1. α-quartz SiO2 in No. 154, vacancy–B complex (V_O–B_Si), charge 0, spin 1/2, about C1 symmetry, nucleus: O with 2 Si at 1.61 to 1.63 Å, 1.63 Å from the atom with the most spin: r2SCAN on HSE06 geometries ¹⁷O CQ -4.94 MHz, Voronoi atomic spin population ρ 0.076 electrons
2. HfO2 in No. 29, C substitutional on O (C_O), charge +3, spin 1/2, on the O site with 4 Hf at a mean 2.18 Å, about C1 symmetry, nucleus: O with 1 C at 1.39 Å and 3 Hf at 2.18 to 2.32 Å, 1.39 Å from the atom with the most spin: r2SCAN on HSE06 geometries (remark: the electron may be partly the host's own) ¹⁷O CQ -6.73 MHz, Voronoi atomic spin population ρ 0.085 electrons